Calculated properties

| formula | symmetry | case | method | remark | result |
|---|---|---|---|---|---|
| Sr4Cu2O7 | P21/c | Ni on Cu's site, in equilibrium with the phases into which the crystal would decompose | r²SCAN with HSE06 band edges | further charges may be stable | defect formation energy at mid-gap 0.40 eV |
| In₂Te₂Se | Cc | antisite Te on the In sublattice, 4a (0.05, 0.26, 0.51) | HSE06 | - | (0/-) acceptor level above the valence band 0.84 eV; (0/-) acceptor level below the conduction band 0.85 eV |
| lanthanum titanium oxide La₅Ti₂O₁₂ | C2/m | (001) slab, terminated by LaO₂ over 2 O | r2SCAN | - | work function Φ 5.50 eV |
| Y-Pt-Al compound Y₂Pt₆Al | C2/m | (001) slab, terminated by 3 Pt over Y | r2SCAN | - | surface energy γ 0.92 J m-2 |
| rock salt MgO | - | Ag interstitial defect | HSE06 | - | (3+/2+) triple donor level above the valence band 0.16 eV; (3+/2+) triple donor level below the conduction band 6.38 eV; (2+/+) double donor level above the valence band 0.84 eV; (2+/+) double donor level below the conduction band 5.70 eV; (+/0) donor level above the valence band 5.64 eV; (+/0) donor level below the conduction band 0.90 eV |
| nickel platinum silicide NiPt₃Si₄ | P2₁/m | (100) slab, terminated by Si over Si and Ni₂Pt₂ and, on the other side, terminated by 2 Si over 4 Pt | r2SCAN | - | mean surface excess energy per unit area 1.78 J m-2; average isotropic surface stress (positive = tensile) 2.8 N/m |
| dysprosium rhodium silicide DyRh₂Si₂ | I4/mmm | Rh_Si + Si_Rh antisite pair, charge: 0 | r2SCAN | - | formation energy of a close antisite pair 3.19 eV |
| titanium tin oxide Ti₂SnO₆ | P-31m | substitutional Al on the Ti site | r²SCAN with HSE06 band edges | further charges may be stable | no. of unpaired e⁻ (charge 0) 1; no. of unpaired e⁻ (charge -1) 0.00 |
| HgCd3Te4 | I-42m | (110) surface, ending in HgCdTe2 over Cd2Te2, from the bulk band edges | r²SCAN+rVV10 | - | ionization potential 5.43 eV |
| LaP3O9 | C2221 | (010) surface, ending in 2 O over 2 P, from the bulk band edges | HSE06 | - | ionization potential 11.21 eV |
| α-BaZn2As2 | Pnma | K on Ba's site, in the growth that favours it most | r²SCAN with HSE06 band edges | - | formation energy E_f of the defect with charge 0 for a Fermi level at the top of the valence band -0.08 eV; formation energy E_f of the defect with charge -1 for a Fermi level at the top of the valence band -0.07 eV |
| La2SiO5 | P21/c | La migration by the vacancy mechanism, charge: 3, path: the easiest | r²SCAN on a learned potential's paths | - | Em 2.20 eV |
| AgBSe₂ | P-1 | (01-1) slab, terminated by Se over B and Ag, from the bulk band edges | r²SCAN+rVV10 | - | conduction band minimum below the vacuum level 4.54 eV |
| W | Im-3m | dilute Pd solute | r2SCAN | it replaces W | dissolution energy from the elemental solute 1.49 eV; solution energy at the solubility limit 1.61 eV; volume change -0.6 Å³ per solute atom; maximum binding energy between the solute and a neighbouring vacancy 0.63 eV |
| GeTe0.622Se0.378 | R3m | random alloy | r²SCAN+rVV10 | - | ΔH_mix 11.1 meV per atom; mixing enthalpy interaction parameter 0.094 eV per shared site; calculated density 5.86 g/cm^3; relative excess volume V^E/V_Vegard 1.0 % |
| C₁₄H₂₀CuN₄O₁₂Zn | P-1 | (10-2) slab, terminated by a half layer of H₄O₂ over HO | r²SCAN+rVV10 | - | Cu magnetic moment (topmost sites, within atomic spheres) 0.62 Bohr magnetons |
| diamond cubic Si | Fd-3m | Pt on Si's site next to interstitial C | r2SCAN | Pt_Si–C_i(0) can rearrange into a lower defect; the host may rearrange around Pt_Si–C_i(0); Pt_Si–C_i can rearrange into a lower defect | (+/0) donor level above the valence band 0.12 eV; (0/-) acceptor level above the valence band 0.55 eV |
| wurtzite GaN | - | substitutional Ca on the Ga site neighboring substitutional Sc on the Ga site | r2SCAN | - | lowest obtained energy ΔE_min at 4.5 Å defect spacing and charge -1, measured from the closest-pair configuration 0.01 eV |
| α-YSF | P4/nmm | substitutional O on the F site | r²SCAN with HSE06 band edges | - | (+/0) donor level above the valence band 0.22 eV; (+/0) donor level below the conduction band 2.06 eV; (0/-) acceptor level above the valence band 0.38 eV; (0/-) acceptor level below the conduction band 1.91 eV |
| lithium niobium tungsten oxide LiNbWO₆ | P-42₁m | (001) slab, terminated by Li over 2 O | r2SCAN | - | shift of the outer Li atoms toward the vacuum, relative to the slab midplane -0.24 Å |
| Ge4As2Te7 | R-3m | - | r²SCAN+rVV10 | - | computed bandgap 0.14 eV |
| sodium cadmium vanadium oxide NaCdVO₄ | Cmcm | (010) slab, terminated by 2 O over Na | r2SCAN | - | E − E_VBM of occupied surface states 0.40 eV; energy separation of unfilled surface states below the conduction-band bottom 0.13 eV; mean of the two principal surface stresses (tension positive) 1.6 N/m |
| calcite-type ScBO₃ | - | substitutional C on the O site | HSE06 | - | (4+/3+) transition level above the valence band 1.45 eV; (4+/3+) transition level below the conduction band 4.85 eV; (3+/2+) triple donor level above the valence band 1.96 eV; (3+/2+) triple donor level below the conduction band 4.34 eV; (2+/+) double donor level above the valence band 3.17 eV; (2+/+) double donor level below the conduction band 3.13 eV |
| magnesium tin nitride MgSnN₂ | Pna2₁ | antisite Sn on the N sublattice, 4a (0.09, 0.13, 0.38) | HSE06 | further charges may be stable | (+/0) donor level above the valence band 1.68 eV; (+/0) donor level below the conduction band 0.59 eV |